Calculated properties

hexagonal TaC (space group P63/mmc)
functional: r²SCAN
K_0: 338 GPa
lab value: TaC (Fm-3m): bulk modulus 330 GPa

Ni7Pd3 (space group C2/m)
functional: r²SCAN
net magnetic moment μ: 0.7 Bohr magnetons per atom

rhombohedral Li8Mn13O32 (space group R32)
functional: r²SCAN
remark: the magnetic order is undecided
net magnetic moment μ: 0.7 Bohr magnetons per atom

KTiO2 (space group R-3m)
functional: r²SCAN
atomic volume: 13 Å³ per atom

cubic SrTh3RuS3 (space group Pm-3m)
functional: r2SCAN+rVV10
calculated density: 8.38 g/cm³
energy above the lowest-energy combination of other phases: 77 meV per atom
atomisation energy per atom: 6.33 eV per atom
density of states at the Fermi level: 1.09 per eV per atom

orthorhombic Ca4Bi2O (space group Pnma)
functional: r²SCAN
energy above the lowest-energy combination of other phases: -59 meV per atom

cubic Hf4Ga3(100) surface (space group I-43d)
functional: r²SCAN
remark: perhaps lowered by a distortion
surface energy γ: 1.8 J/m2

tetragonal MgZn2Be3Te6 (space group I-42d)
functional: r2SCAN+rVV10
K_0: 53 GPa

Ni17Al12Si20 (space group I-43m)
functional: r²SCAN
net magnetic moment μ: 0.0 Bohr magnetons per atom

monoclinic BiNb3O9 (space group P21), without spin polarization
functional: r²SCAN
calculated density: 6.16 g/cm³

rhombohedral Hf21TlGeC14Sb13 (space group R3)
functional: r²SCAN
K_0: 46 GPa

hexagonal Mn2CoBe3 (space group P63/mmc)
functional: r²SCAN
rigidity modulus: 122 GPa
Young's modulus (Y): 276 GPa